First-principles data

Within MS1, Pb8SSe7 [#187] is found to have a computed direct band gap of 1.295 eV.
ZrTiN2 [#12] (on the lattice of HfZrN2) was studied in LDA, where its density of electronic states g(E) within roughly 0.4 eV on either side of the Fermi level equals 0.417 states/eV per atom.
Au9Fe7 [#139] was studied in EAM (force field) (remark: not the ground state; doubtful: it relaxed to a cell whose proportions differ from the given one's by over 8%; without LO-TO splitting), where its highest optical phonon frequency at Γ equals 229 cm⁻¹.
C2F3N [P21/c] (at 1.5 GPa) was studied in r2SCAN+D3(BJ) (remark: doubtful), where its hole eff. mass (directional harmonic avg.) equals 5.371 m₀.